Simulation summary

r2SCAN gives Ba2FeVO6 [Pmm2] (remark: doubtful: it includes the strain energy of another functional's geometry) an E_f of -2.64 eV per atom. LDA gives InAlPCl [R3m] (remark: doubtful: it includes the strain energy of another functional's geometry) an E_f of -0.58 eV per atom. PET-OMat-S (machine-learned potential) predicts that Mn6ZnGaN2 [Fm-3m] has an E_f of -0.31 eV per atom. PBEsol gives ZrSiO4 [P-4m2] (remark: doubtful: it includes the strain energy of another functional's geometry) an E_f of -2.68 eV per atom. Experiment gives ZrSiO4 (phase not stated) a formation enthalpy of -2033.4 kJ/mol (298 K). optB86b-vdW gives 12R-PbI2 [R-3m] (remark: doubtful: it includes the strain energy of another functional's geometry) an E_f of -0.97 eV per atom. Experiment gives PbI2 (trigonal, P-3m1) a formation enthalpy of -175.5 kJ/mol (298 K). PBE gives Hf4RhNi [F-43m] an E_f of -0.48 eV per atom. r²SCAN+D4 gives CdGaAlSe4 [I-4] (remark: doubtful: it includes the strain energy of another functional's geometry) an E_f of -0.85 eV per atom. LDA gives ordered PbGeSe1.5Te1.5 [Cm] an E_f of -0.14 eV per atom. LAK gives ordered Hf0.125Ti0.875Si [Pmmm] (remark: doubtful: it includes the strain energy of another functional's geometry) an E_f of -0.40 eV per atom. PET-OMAD-S (machine-learned potential) gives RbAu5 [P6/mmm] an E_f of -0.14 eV per atom. PBEsol gives La2FeP2Se [P-6m2] an E_f of -0.69 eV per atom. PBE predicts that TiCo2NiSi2 [Pmn21] has an E_f of -0.61 eV per atom. r2SCAN predicts that Zn3InScO6 [R3m] has an E_f of -2.11 eV per atom. PBE predicts that ZnWO3 [R-3c] has an E_f of -1.53 eV per atom. LDA predicts that B3N2P [Cm] (remark: doubtful: it includes the strain energy of another functional's geometry) has an E_f of -0.79 eV per atom. MACE-MPA-0 (machine-learned potential) predicts that AuInS2 [C2/m] has an E_f of -0.19 eV per atom. PBE predicts that PtInGa [F-43m] has an E_f of -0.49 eV per atom. SevenNet-0 (machine-learned potential) predicts that TiMo [Cmmm] has an E_f of -0.27 eV per atom. AM05 predicts that KTlSnF6 [P3m1] has an E_f of -2.45 eV per atom. LDA gives Sn2Pb4C3Ge3 [P3m1] an E_f of 0.88 eV per atom. LDA predicts that NbCrGe [P3m1] has an E_f of 0.23 eV per atom. PBEsol predicts that Ti5Mo2C3N4 [Imm2] has an E_f of -1.21 eV per atom. PBEsol gives Na2Br3 [R-3c] an E_f of -1.17 eV per atom. PBEsol gives zinc-blende ZnS [F-43m] (remark: doubtful: the k-mesh, or the interpolation on it, may be too coarse) an E_f of -0.82 eV per atom. Measurements on it find a formation enthalpy of -205.98 kJ/mol, or -1.0674 eV/atom (sphalerite, 298.15 K).